Computed values

VSb(SeO3)4 [P21/c] was studied in r2SCAN, where its effective density of states at the valence band edge at 300 K equals 5.1e+20 cm^-3, its energy separation to the next valence band of the same spin equals 0.00 eV and its energy distance to the opposite-spin VBM equals 2.30 eV.
Nb$_{2}$FeCa$_{2}$O$_{8}$ [C2/c] was studied in r²SCAN+U, where its effective density of states at the valence band edge at 300 K equals 6.9e+20 cm^-3, its energy separation to the next valence band of the same spin equals 0.00 eV and its energy distance to the opposite-spin VBM equals 1.03 eV.
Within r2SCAN, V$_{2}$ZnS$_{4}$ [Ima2] is found to have an effective density of states at the valence band edge at 300 K of 5.2e+20 cm^-3, an energy separation to the next valence band of the same spin of 0.00 eV and an energy distance to the opposite-spin VBM of 0.58 eV.